First-principles data

| Compound | Symmetry | Method | Result |
|---|---|---|---|
| monoclinic Ca11 Mn2 N10 | #8 | DFT (r2SCAN) | me* 4.90 m0 |
| monoclinic Cs1 In1 K2 O3 | #12 | DFT (r2SCAN) | E_f -1.54 eV per atom |
| orthorhombic Cu1 Lu1 Sr1 Te3 | #63 | r2SCAN+rVV10 | energy above hull (E_hull) 0.0 meV per atom; cohesion energy 4.39 eV per atom; density 6.87 g/cm3; ΔEf with SOC -1.348 eV per atom |
| Ag(C8H6ON4S)(PF6) | Cm | r2SCAN with spin–orbit coupling | energy separation of the spin-split valence bands 0.00 meV; valence-band spin-splitting strength αv 0.12 eV Å; spin-splitting energy ΔE (CB) 0.00 meV |
| rhombohedral Os3 Pa2 Si1 | #166 | hybrid DFT (HSE06) | computed electronic band gap 0.00 eV |
| tetragonal Al10 La2 Ni1 | #139 | DFT (r2SCAN) | ε2 at 0.5 eV excluding the intraband (Drude) term 65; ε2 at 0.75 eV excluding the intraband (Drude) term 48; ε2 at 1 eV excluding the intraband (Drude) term 37; ε2 at 1.25 eV excluding the intraband (Drude) term 32; ε2 at 1.5 eV excluding the intraband (Drude) term 35; ε2 at 2 eV excluding the intraband (Drude) term 28 |
| monoclinic NiGa2O4 (nickel gallium oxide) | #8 | r2SCAN+U | minimum Ga–O interatomic distance 1.85 Å; minimum Ni–O interatomic distance 1.96 Å |
| Ca2MnPuO6 | R-3 | r2SCAN+U | valence band edge splitting ΔEv between spin channels 1.34 eV; width of the fully spin-polarized energy window above the CBM 1.09 eV |
| monoclinic Cl8 Hg1 Mn4 | #12 | r2SCAN+U | mean atoms-in-molecules (AIM) basin volume for Hg 42.3 Å^3; mean atoms-in-molecules (AIM) basin volume for Mn 11.4 Å^3; mean atoms-in-molecules (AIM) basin volume for Cl 28.7 Å^3 |
| orthorhombic SeOF2 (seleninyl difluoride) | #29 | r2SCAN+rVV10 | effective mass of holes in the a direction 1.3 m0; c-axis hole mass mh,c 1.5 m0; effective mass of holes in the b direction 12 m0 |
| monoclinic Pd2 Y1 Zn2 | #11 | DFT (r2SCAN) | plasma frequency ωp 4.62 eV; r.m.s. Fermi speed 5.54 ×10⁵ m/s; product of electrical resistivity ρ and carrier mean free path λ 13.5 ×10⁻¹⁶ Ω m²; ħω_p,min 3.72 eV; highest plasma frequency ωp in any direction 5.22 eV; resistivity–mean free path product along the best axis 11.0 ×10⁻¹⁶ Ω m² |
| Hf2Ni2Pd2InAl | P-4m2 | DFT (r2SCAN) | Pd quadrupolar coupling magnitude 22.2 MHz; highest Pd NQR frequency 6.62 MHz; In-site Vzz 0.00 ×10²¹ V/m²; Al-site Vzz 0.23 ×10²¹ V/m²; asymmetry parameter η of the Al EFG tensor 0.00; Al quadrupolar coupling magnitude 0.832 MHz |
| LaO(NO3) | Pcca | r2SCAN+rVV10 | mean atoms-in-molecules (AIM) basin volume for La 18.2 Å^3; mean atoms-in-molecules (AIM) basin volume for N 5.4 Å^3; mean atoms-in-molecules (AIM) basin volume for O 13.2 Å^3 |
| tetragonal Ca1 Ga5 La4 | #123 | DFT (r2SCAN) | computed electronic band gap 0.00 eV |
| hexagonal K1 S4 Sc2 Tl1 | #187 | DFT (r2SCAN) | number of electrons in occupied 3p states per S atom 4.9; barycentre of the filled part of the S 3p band referenced to the valence band edge Ev -2.26 eV |
| cubic Al4 Ca3 Pd4 | #217 | DFT (r2SCAN) | reflectance dip wavelength 410 nm; dip reflectance 44 % |